[HSE06] HgZnCd₄Se₅Te in No. 8: minimum distance from Hg to its nearest neighbors = 2.662 Å, d_max from Hg to its first coordination shell = 2.780 Å
[r2SCAN+D3(BJ)] C2H6Hg2O6S2 in C2/c (remark: doubtful): minimum distance from Hg to its nearest neighbors = 2.227 Å, d_max from Hg to its first coordination shell = 2.227 Å
[HSE06] HgSb₂SeSCl₂ in No. 8: minimum distance from Hg to its nearest neighbors = 3.533 Å, d_max from Hg to its first coordination shell = 3.922 Å
[HSE06] beryllium zinc mercury telluride (BeZnHg₃Te₅) in No. 6: minimum distance from Hg to its nearest neighbors = 2.792 Å, d_max from Hg to its first coordination shell = 2.825 Å
[HSE06] ordered Cd₀.₄Hg₀.₄Zn₀.₂Se₀.₆S₀.₄ in No. 8: minimum distance from Hg to its nearest neighbors = 2.565 Å, d_max from Hg to its first coordination shell = 2.670 Å
[HSE06] ordered Sn₂HgS₁.₅Te₁.₅ in No. 6: minimum distance from Hg to its nearest neighbors = 2.522 Å, d_max from Hg to its first coordination shell = 2.533 Å